- PdSnF6 [R-3, No. 148]: HSE06 computed minimum direct energy gap 4.29 eV, computed band gap including spin-orbit coupling 4.15 eV